First-principles data

Compound & Space group & System & lab value & Theory & n(ω→0) from DMFT \\
\hline
tetragonal PbVO$_3$ & P4mm & - & - & r²SCAN+DMFT at 600 K with no U on the anions, paramagnetic, at long wavelengths & 2.607 \\
orthorhombic Ba$_2$Mn$_2$O$_5$ & Ama2 & double counting: following, bands: pbesol, kelvin: 600, wavelength: 633 & - & PBEsol+DMFT at 600 K with no U on the anions, paramagnetic, at long wavelengths & 2.44 \\
trigonal Ca$_2$VO$_3$ & P$\bar{3}$m1 & - & - & r²SCAN+DMFT at 600 K with no U on the anions, paramagnetic, at long wavelengths & 2.03 \\
monoclinic Co$_2$P$_2$O$_7$ & P2$_1$/c & - & - & PBEsol+DMFT at 600 K with no U on the anions, paramagnetic, at long wavelengths & 1.765 \\
Fe-langasite Sr$_3$Fe$_3$TaSi$_2$O$_{14}$ & - & - & - & PBEsol+DMFT at 600 K with no U on the anions, paramagnetic, at long wavelengths & 1.871 \\
cubic Mg$_3$NiO$_4$ & Pm$\bar{3}$m & - & - & r²SCAN+DMFT at 600 K with no U on the anions, paramagnetic, at long wavelengths & 1.797 \\
murdochite-type Ni$_6$MnO$_8$ & Fm$\bar{3}$m & - & - & r²SCAN+DMFT at 600 K with no U on the anions, paramagnetic, at long wavelengths & 2.04 \\
normal spinel ZnFe$_2$O$_4$ & - & u: 4.0, double counting: following, bands: pbesol, kelvin: 600, wavelength: 633 & ZnFe2O4 (franklinite, Fd-3m): refractive index 2.36 (at 589 nm) & PBEsol+DMFT at 600 K with U = 4 eV and no U on the anions, paramagnetic, at long wavelengths & 2.125 \\
tetragonal TiTaO$_4$ & I4$_1$md & - & - & r²SCAN+DMFT at 600 K with no U on the anions, paramagnetic, at long wavelengths & 2.391 \\
trigonal MnPdTeO$_6$ & P$\bar{3}$1c & - & - & PBEsol+DMFT at 600 K with no U on the anions, paramagnetic, at long wavelengths & 2.70 \\
orthorhombic MgNi$_2$O$_3$ & Immm & - & - & r²SCAN+DMFT at 600 K with no U on the anions, paramagnetic, at long wavelengths & 1.88 \\
O1-NiO2 & P-3m1 & double counting: following, bands: r2scan, kelvin: 600, wavelength: 633 & - & r²SCAN+DMFT at 600 K with no U on the anions, paramagnetic, at long wavelengths & 3.515 \\
β-VO(SO4) & Pnma & - & VO(SO4) (phase not stated): refractive index 1.778 (at 589 nm, middle principal value) & r²SCAN+DMFT at 600 K with no U on the anions, paramagnetic, at long wavelengths & 1.93 \\
orthorhombic MgV$_2$O$_5$ & Cmcm & - & - & r²SCAN+DMFT at 600 K with no U on the anions, paramagnetic, at long wavelengths & 2.07 \\
orthorhombic MnInSiO$_5$ & Pnnm & - & - & PBEsol+DMFT at 600 K with no U on the anions, paramagnetic, at long wavelengths & 1.877 \\
orthorhombic HfV$_2$O$_6$ & Pbcn & double counting: following, bands: r2scan, kelvin: 600, wavelength: 633 & - & r²SCAN+DMFT at 600 K with a U on the anions, paramagnetic, at long wavelengths & 2.359 \\